We ran r2SCAN meta-GGA on a free-standing [110] NW (diameter 0.63 nm) of Ru₂Al₃ in I4/mmm, tetragonal (10 atoms per repeat, as Al6Ru4) (remark: magnetic here, unlike the bulk, perhaps spuriously) and found that its largest local magnetic moment on any atom is 0.47 Bohr magnetons, its lowest site magnetic moment (largest moment taken as positive) is -0.01 Bohr magnetons and its sum of local magnetic moments per 10-atom cell is 1.84 Bohr magnetons.

When an O atom (bonded to 4 In at 2.12 to 2.25 Å) in a-InGaO (In:Ga = 2:1) (defect-free, quenched sample 4) is calculated with HSE06 on r2SCAN geometries (remark: such values missed their lab check; a learned potential made the glass; the sign means little, as η is near 1), the ¹⁷O quadrupolar coupling constant C_Q is -2.67 MHz.

We ran harmonic transition-state theory on optB88-vdW//rev-vdW-DF2 on the reaction H2* → 2 H* on Ru(10-15) precovered with 1.2 cymene per nm² (1.69 nm² cell, cymene: p-cymene) (remark: the same calculation in rev-vdW-DF2 missed its lab check on clean surfaces' barriers) and found that its log10 of the backward rate constant in site⁻¹ s⁻¹ at 300 °C and unit coverages is 4.3 and its log10 of the reactive sticking probability at 300 °C, assuming no blocking by the layer is 0.0.

We ran r2SCAN on HSE06 geometries on Cl on O's site next to La on Zr's site in monoclinic ZrO2 in P21/c (charge -1, spin 1/2, on the O site with 3 Zr at a mean 2.09 Å, about C1 symmetry, nucleus: Zr with 7 O at 2.06 to 2.30 Å, 3.09 Å from the atom with the most spin) (remark: hardly checked against measurements for such a metal; much of the isotropic part may be the PAW potential's error; the isotropic part is numerically unsure by about 3 MHz; the orbital term is left out, and may be large; the isotropic part lacks core polarization; in a test radical the isotropic part was over 25% off the all-electron value) and found that its isotropic component of the ⁹¹Zr hyperfine tensor is 28.9 MHz.

When HCOOH* → COOH* + H* on Ir(111) already carrying 3.9 × 10¹⁴ CO/cm² (1.03 nm² cell) is calculated with rev-vdW-DF2 (remark: not checked against measurements), the reaction energy E_rxn, non-interacting separate adsorbates is -0.47 eV.

When an In atom (bonded to 6 O; 3.70 Å from the defect) at an O vacancy holding one H (charge +1; as H on metal; the missing O was bonded to 1 In, 1 Ga and 2 Zn; nearest metals Ga at 1.9 Å, Zn at 2.3 Å, In at 2.5 Å, Zn at 2.6 Å and Ga at 3.2 Å) in amorphous indium gallium zinc oxide with an atomic ratio of In:Ga:Zn = 3:2:1 is calculated with r2SCAN meta-GGA (remark: such values missed their lab check, which had only other elements; a learned potential made the glass; includes a lasting rearrangement of the glass), the ¹¹⁵In nuclear quadrupole coupling constant (C_Q) is 290 MHz and the asymmetry parameter of the nuclear quadrupole interaction is 0.38.

We ran harmonic transition-state theory on rev-vdW-DF2 on Si₂Cl₆* scission to SiCl₂SiCl₃* + Cl* on Si-terminated CoSi₂ (111) precovered by 8.1 Cl nm⁻² (1.12 nm² cell) (remark: this method missed its lab check on clean surfaces' barriers; the surface itself rearranges; the saddle has no imaginary mode on a rigid slab; the layer rearranges into a higher form than its reference, and a lower one may exist; the saddle is mainly another motion than the bond's breaking; may be too fast, as any rise to the separated fragments isn't counted) and found that its log10 kf(200 °C) in s⁻¹ is -28.2, its log10 kf(300 °C) in s⁻¹ is -21.2 and its log10 kf(400 °C) in s⁻¹ is -16.3.

When C on the O site neighboring Cl on the O site in monoclinic gallium oxide (charge 0, spin 1/2, on the O site with 3 Ga at a mean 1.91 Å and the O site with 4 Ga at a mean 2.01 Å, about Cs symmetry) is calculated with r2SCAN on HSE06 geometries (remark: this charge is never the stable one), the summed spin population Σρ(C) is 0.66 electrons, the summed spin population Σρ(Cl) is 0.01 electrons, the summed spin population Σρ(Ga) is 0.10 electrons and the summed spin population Σρ(O) is 0.23 electrons.

We ran r2SCAN+rVV10 on germanium-doped wurtzite Zn₀.₆₇Mg₀.₃₃O (4.17% of the cation sites) with 4.17% compensating cation vacancies (stress-free, one quasi-random Zn28Mg16Ge2O48 cell, lowest unconstrained path found for polarization reversal in 48 formula units) and found that its saddle-point volume per cation site is 22.51 Å³, its c/a ratio in the transition-state geometry is 1.365 and its calculated Eg (at the transition state) is 1.84 eV.

When a Ga atom (bonded to 4 O; 2.31 Å from the defect) at an O vacancy holding two H (charge +2; as one H on metal and a hydroxyl; the missing O was bonded to 3 Ga; nearest metals Ga at 1.9 Å, Ga at 2.2 Å, Ga at 2.3 Å, In at 3.5 Å and Ga at 3.7 Å) in amorphous In-Ga oxide (In:Ga = 1:5) is calculated with r2SCAN meta-GGA (remark: such values missed their lab check; a learned potential made the glass), the C_Q(⁷¹Ga) is 27.9 MHz and the asymmetry parameter of the nuclear quadrupole interaction is 0.25.

We ran r2SCAN ΔSCF on an O atom (neighbours Ga at 1.84 Å (which has 4 O), In at 2.02 Å (4 O), In at 2.08 Å (5 O); 2.44 Å from the defect) at an O vacancy holding one H (charge +1; as H on metal; the missing O was bonded to 3 In and 1 Ga; nearest metals In at 2.3 Å, In at 2.4 Å, Ga at 2.4 Å, In at 2.5 Å and Ga at 2.8 Å) in amorphous indium gallium zinc oxide with an atomic ratio of In:Ga:Zn = 2:3:1 (remark: not checked against measurements; a learned potential made the glass; without the cell's charged background, about 0.2 eV higher per unit of positive charge) and found that its O 1s core-level binding energy shift relative to the O average in the defect-free film is 0.52 eV.

We ran r2SCAN meta-GGA on an O atom (bonded to 2 In and 2 Ga; 2.75 Å from the defect) at an O vacancy holding two H (charge +2; as one H on metal and a hydroxyl; the missing O was bonded to 2 In and 1 Ga; nearest metals Ga at 1.8 Å, In at 2.3 Å, In at 2.9 Å, In at 3.7 Å and Ga at 3.7 Å) in amorphous In-Ga oxide (In:Ga = 1:1) (remark: not checked against measurements; a learned potential made the glass; without the cell's charged background, about 0.2 eV higher per unit of positive charge; with the core hole its sign may differ) and found that its initial-state oxygen 1s core-electron binding energy minus its mean value in the film without defects is 0.15 eV and its O 1s binding energy shift in the initial-state approximation, relative to the same atom without the defect is 0.24 eV.